Calculated properties

B2GP-PLYP-D3(BJ)//ωB97X-D3(BJ) predicts that the PbH2 + H⁻ channel of DEA to gaseous PbH3 (remark: not checked against measurements) has a thermochemical threshold energy at 0 K of 0.70 eV.

ωB97M-V//ωB97X-D3(BJ) predicts that the gas-phase dissociative ionization e⁻ + SnOF2 → SnOF + F⁺ + 2 e⁻ (remark: not checked against measurements) has a thermochemical threshold energy at 0 K of 21.01 eV.

r2SCAN-D4//ωB97X-D3(BJ) gives dissociative ionization of gas-phase SbBr2(NH2) by electron impact to give SbBr(NH2)⁺ + Br + 2e⁻ (remark: not checked against measurements) a thermochemical threshold energy at 0 K of 10.18 eV.

ωB97M-V//ωB97X-D3(BJ) predicts that the gas-phase dissociative electron attachment e⁻ + MoO2Cl2(SMe2) → MoO2Cl(SMe2)⁻ + Cl (remark: not checked against measurements) has a thermochemical threshold energy at 0 K of 1.56 eV.

CCSD(T)//ωB97X-D3(BJ) gives the gas-phase dissociative ionization e⁻ + IrCp → Ir + Cp⁺ + 2 e⁻ (remark: not checked against measurements; includes a large, rough spin-orbit shift) a thermochemical threshold energy at 0 K of 11.42 eV.

PBE0-D3(BJ)//ωB97X-D3(BJ) predicts that the gas-phase dissociative electron attachment e⁻ + MoO2Cl2(NMe3) → MoOCl2(NMe3) + O⁻ (remark: not checked against measurements; a ground state's spin is unsure) has a thermochemical threshold energy at 0 K of 3.99 eV.

r2SCAN-D4//ωB97X-D3(BJ) gives the gas-phase DI process e⁻ + In(NCO)3 → 2e⁻ + In(NCO)2⁺ + NCO (remark: not checked against measurements) a thermochemical threshold energy at 0 K of 11.53 eV.

ωB97M-V//ωB97X-D3(BJ) predicts that the electron-induced cleavage of a free Re(OH)3 molecule into neutral Re(OH)2, the OH⁺ fragment ion and 2 outgoing electrons (remark: not checked against measurements; includes a large, rough spin-orbit shift; a ground state's spin is unsure) has a thermochemical threshold energy at 0 K of 16.95 eV.

B2GP-PLYP-D3(BJ)//ωB97X-D3(BJ) predicts that the gas-phase EI fragmentation Sn(O2CH) + e⁻ → [O2CH]⁺ (rearrangement ion) + Sn + 2e⁻ (remark: not checked against measurements; an atom's spin-orbit lowering may be too small) has a thermochemical threshold energy at 0 K of 11.63 eV.

r2SCAN-D4//ωB97X-D3(BJ) predicts that the gas-phase dissociative ionization e⁻ + GeMe2(NH2)2 → GeMe(NH2)2⁺ + CH3 + 2 e⁻ (remark: not checked against measurements) has a thermochemical threshold energy at 0 K of 9.00 eV.

B2GP-PLYP-D3(BJ)//ωB97X-D3(BJ) predicts that the gas-phase ion-pair formation e⁻ + SnMe3(vinyl) → SnMe2(vinyl)⁺ + CH3⁻ + e⁻ (remark: not checked against measurements) has a thermochemical threshold energy at 0 K of 9.17 eV.

ωB97M-V//ωB97X-D3(BJ) gives the gas-phase ion-pair formation e⁻ + iPrNH2 → iPr⁺ + NH2⁻ + e⁻ (parent molecule: isopropylamine) (remark: not checked against measurements) a thermochemical threshold energy at 0 K of 10.17 eV.

CCSD(T)//ωB97X-D3(BJ) predicts that the HfH + Cl⁻ channel of DEA to gaseous HfHCl (remark: not checked against measurements) has a thermochemical threshold energy at 0 K of 1.60 eV.

CCSD(T)//ωB97X-D3(BJ) gives the gas-phase dissociative electron attachment e⁻ + (SiF3)2O → SiF3O⁻ + SiF3 (parent molecule: hexafluorodisiloxane) (remark: not checked against measurements) a thermochemical threshold energy at 0 K of 2.06 eV.

r2SCAN-D4//ωB97X-D3(BJ) predicts that dissociative ionization of gas-phase SeOF2 by electron impact to give SeOF⁺ + F + 2e⁻ (remark: not checked against measurements) has a thermochemical threshold energy at 0 K of 13.66 eV.

PBE0-D3(BJ)//ωB97X-D3(BJ) gives the gas-phase dissociative ionization e⁻ + ZnMe(SiCl3) → ZnMe + SiCl3⁺ + 2 e⁻ (remark: not checked against measurements) a thermochemical threshold energy at 0 K of 10.94 eV.